Ti2TaGe2Si4 [C222]; DFT (PBEsol); electrical resistivity at 300 K: 13.9 μΩ-cm
CuPbF6 [R-3]; r2SCAN meta-GGA; cell volume per atom: 14.1 Å^3/atom
Cs2SeI4 [I4/mmm]; DFT-LDA; static relative permittivity: 7.6
purple plague (AuAl2) [Fm-3m], -1.5% (111) biaxial strain; HSE06 hybrid DFT (remark: without LO-TO splitting); highest-frequency Γ mode without LO–TO splitting: 267 cm⁻¹